r2SCAN meta-GGA gives monoclinic Y2Ni2Zn3 (C2/m, monoclinic) a R at λ = 450 nm of 53 %, a R at λ = 550 nm of 53 %, a R at λ = 633 nm of 56 % and a R at λ = 650 nm of 57 %.